crystal & symmetry & case & method & remark & surface energy σ [J/m2] \\
\hline
Ca$_{2}$VN$_{3}$ & C2/c & (001) slab, slab thickness = 5.7 Å & PBEsol & - & 1.2 \\
orthorhombic TiNiSi & Pnma & (010) surface, 5.5 Å film & PW91 & doubtful: it includes the strain energy of another functional's geometry & 2.6 \\
C40 CrSi$_{2}$ & P6$_{2}$22 & (0001) slab, slab thickness = 10.5 Å & r2SCAN & doubtful & 2.0 \\
CdSb & Pbca & (001) slab, slab thickness = 13.1 Å & r2SCAN & doubtful: it includes the strain energy of another functional's geometry & 0.3 \\